DFT results

Calculations on Ta vacancy in LaTa3O9 (space group Pnma) (site 4a at 0 0 0) with DFT-HSE06 yield a (3+/2+) thermodynamic transition level above the valence band edge of 0.57 eV, a (3+/2+) thermodynamic transition level below the conduction band edge of 3.73 eV, a (0/-) thermodynamic transition level above the valence band edge of 1.50 eV, a (0/-) thermodynamic transition level below the conduction band edge of 2.79 eV, a (-/5-) thermodynamic transition level above the valence band edge of 1.92 eV and a (-/5-) thermodynamic transition level below the conduction band edge of 2.37 eV.
Calculations on B replacing Ge (B_Ge) in quartz-type germanium dioxide with DFT-r2SCAN yield a (0/-) thermodynamic transition level above the valence band edge of 1.17 eV.
Calculations on K vacancy in KNaNdTaO5 (space group P4/nmm) with DFT-HSE06 (remark: further charges may be stable; 4f levels left out) yield a (0/-) thermodynamic transition level above the valence band edge of 0.68 eV and a (0/-) thermodynamic transition level below the conduction band edge of 4.29 eV.
Calculations on Er replacing Li (Er_Li) in lithium hexatitanate (space group C2/m) with r2SCAN with HSE06 band edges (remark: further charges may be stable; 4f levels left out) yield a (2+/+) thermodynamic transition level above the valence band edge of 3.94 eV and a (2+/+) thermodynamic transition level below the conduction band edge of 0.69 eV.
With DFT-HSE06, we obtain for H in an interstitial position (H_i) in BaTe2F10 (space group C2/c) a (+/-) thermodynamic transition level above the valence band edge of 4.10 eV and a (+/-) thermodynamic transition level below the conduction band edge of 2.46 eV.
Calculations on N replacing O (N_O) in Ca2HfO4 (space group Pbam) (on the 4g position, fractional coordinates 0.23, 0.04, 0) with DFT-HSE06 (remark: further charges may be stable) yield a (3+/2+) thermodynamic transition level above the valence band edge of 0.50 eV, a (3+/2+) thermodynamic transition level below the conduction band edge of 4.97 eV, a (2+/0) thermodynamic transition level above the valence band edge of 1.19 eV, a (2+/0) thermodynamic transition level below the conduction band edge of 4.27 eV, a (0/-) thermodynamic transition level above the valence band edge of 1.99 eV and a (0/-) thermodynamic transition level below the conduction band edge of 3.47 eV.
With DFT-HSE06, we obtain for Li replacing Ca (Li_Ca) in pyroxene CaZnGe2O6 (remark: further charges may be stable) a (0/-) thermodynamic transition level above the valence band edge of 0.61 eV and a (0/-) thermodynamic transition level below the conduction band edge of 3.89 eV.
With DFT-HSE06, we obtain for Ga on Hf's site next to Y on Hf's site in HfZrO4 (space group Pc) (an ordered alloy) a (-/2-) thermodynamic transition level above the valence band edge of 1.09 eV and a (-/2-) thermodynamic transition level below the conduction band edge of 4.50 eV.
Calculations on N replacing O (N_O) in edgarbaileyite (Hg6Si2O7) (4i Wyckoff site with reduced coordinates (0.19, 0, 0.88)) with r2SCAN with HSE06 band edges yield a (0/-) thermodynamic transition level above the valence band edge of 0.93 eV and a (0/-) thermodynamic transition level below the conduction band edge of 1.43 eV.
With r2SCAN with HSE06 band edges, we obtain for an Y monovacancy (V_Y) in fergusonite yttrium niobate (remark: further charges may be stable) a (3+/2+) thermodynamic transition level above the valence band edge of 0.55 eV, a (3+/2+) thermodynamic transition level below the conduction band edge of 4.69 eV, a (2+/+) thermodynamic transition level above the valence band edge of 0.80 eV, a (2+/+) thermodynamic transition level below the conduction band edge of 4.44 eV, a (+/0) thermodynamic transition level above the valence band edge of 1.31 eV and a (+/0) thermodynamic transition level below the conduction band edge of 3.93 eV.
With r2SCAN with HSE06 band edges, we obtain for a F monovacancy (V_F) in Ag2ZnAlF7 (space group Imma) (at (0, 0.25, 0.86) on a 4e lattice site) a (+/-) thermodynamic transition level above the valence band edge of 2.69 eV and a (+/-) thermodynamic transition level below the conduction band edge of 1.19 eV.
With DD-RSH-CAM, we obtain for a Te monovacancy (V_Te) in CaAl2Te4 (space group P4/nbm) a (2+/0) thermodynamic transition level above the valence band edge of 0.96 eV and a (2+/0) thermodynamic transition level below the conduction band edge of 1.24 eV.
With DFT-HSE06, we obtain for S vacancy in RbNaS (space group P4/nmm) (remark: further charges may be stable) a (2+/+) thermodynamic transition level above the valence band edge of 1.27 eV, a (2+/+) thermodynamic transition level below the conduction band edge of 2.20 eV, a (+/0) thermodynamic transition level above the valence band edge of 2.48 eV and a (+/0) thermodynamic transition level below the conduction band edge of 0.99 eV.
With r2SCAN with HSE06 band edges, we obtain for Co at a substitutional site (Co_Ge) in germanium (remark: further charges may be stable) a (0/-) thermodynamic transition level above the valence band edge of 0.16 eV and a (0/-) thermodynamic transition level below the conduction band edge of 0.60 eV. As measured, Ge (Fd-3m) has a defect level above the valence band of 0.254 eV (for Co, substitutional, single acceptor (0/-), apparent activation energy, DLTS) and a defect level below the conduction band of 0.3 eV (for Co, upper acceptor level, rounded value).
With DFT-HSE06, we obtain for Cs on the Ba site (Cs_Ba) in CsBa2Ta3O10 (space group P4/mmm) (remark: further charges may be stable) a (0/-) thermodynamic transition level above the valence band edge of 0.50 eV and a (0/-) thermodynamic transition level below the conduction band edge of 2.88 eV.
Calculations on Co replacing Sn (Co_Sn) in Ag2BeSnS4 (space group I-4) with DFT-HSE06 yield a (0/-) thermodynamic transition level above the valence band edge of 0.37 eV, a (0/-) thermodynamic transition level below the conduction band edge of 1.71 eV, a (-/2-) thermodynamic transition level above the valence band edge of 1.06 eV and a (-/2-) thermodynamic transition level below the conduction band edge of 1.01 eV.